Formula; System; Functional; Remark; log10 of the reactive sticking coefficient at 300 °C, neglecting site blocking by the layer
splitting of surface-bound N2H4 into 2 surface-bound NH2 fragments on molybdenum(110) with a pre-existing oxygen coverage of 10.7 atoms per nm²; surface cell area 1.12 nm²; harmonic transition-state theory on RPBE//rev-vdW-DF2; "the layer has a lower arrangement that the search missed; any barrier to entering the layer is left out"; -3.5